- lanthanum copper oxyselenide (LaCuOSe) (P4/nmm), -1.6% isotropic strain within the (001) plane: GGA-PBEsol elastic strain energy 4.659 meV/atom, ⟨σ_∥⟩ (tension positive) -2.632 GPa
- ordered W0.4Mo0.6 (C2/m), -1.5% [100] uniaxial strain: EAM (force field) elastic strain energy 4.184 meV/atom, uniaxial stress σ (positive in tension) -5.626 GPa
- ordered MoS0.25Se0.75Te (P3m1), +1.6% biaxial strain in (0001), no Poisson relaxation: LDA elastic strain energy 7.034 meV/atom, ⟨σ_∥⟩ (tension positive) 3.111 GPa
- Zr10Al3Sb3 (P-62m), +2.4% biaxial strain in (0001), no Poisson relaxation: SevenNet-l3i5 (machine-learned potential) elastic strain energy 17.62 meV/atom, ⟨σ_∥⟩ (tension positive) 5.047 GPa
- strontium stannate (SrSnO3) (P4/mbm), +1.6% biaxial strain in (001), no Poisson relaxation: MACE-MPA-0 (machine-learned potential) elastic strain energy 6.503 meV/atom, ⟨σ_∥⟩ (tension positive) 4.562 GPa
- zinc-blende aluminium phosphide (F-43m), -3% isotropic strain within the (110) plane: PET-OMat-S (machine-learned potential) elastic strain energy 20.03 meV/atom, ⟨σ_∥⟩ (tension positive) -5.218 GPa
- HfZr2N3 (I4/mmm), -1% biaxial strain in the (100) plane: PET-MAD-S 1.6 (machine-learned potential) elastic strain energy 3.120 meV/atom, ⟨σ_∥⟩ (tension positive) -4.234 GPa
- wurtzite gallium(III) arsenide (P6_3mc), +2.4% isotropic strain within the (0001) plane: PBE+D3(BJ) elastic strain energy 12.86 meV/atom, ⟨σ_∥⟩ (tension positive) 3.550 GPa
- Li7Ag2N3 (R-3m), strained +1.8% in shear between [1-100] and [0001]: PET-OMat-S (machine-learned potential) elastic strain energy 0.257 meV/atom, shearing stress 0.397 GPa
- cadmium pyrotantalate (Cd2Ta2O7) (Fd-3m), -3% isotropic strain within the (001) plane: GGA-PBEsol (remark: doubtful) elastic strain energy 22.62 meV/atom
- ZrO2 (Pca21), -3.6% biaxial strain in the (100) plane: PET-OMat-S (machine-learned potential) elastic strain energy 36.11 meV/atom, ⟨σ_∥⟩ (tension positive) -13.06 GPa
- ordered Hf0.5Zr0.25Ti0.25O2 (Pm), +3% biaxial strain in (001), no Poisson relaxation: MACE-MPA-0 (machine-learned potential) elastic strain energy 18.38 meV/atom, ⟨σ_∥⟩ (tension positive) 7.839 GPa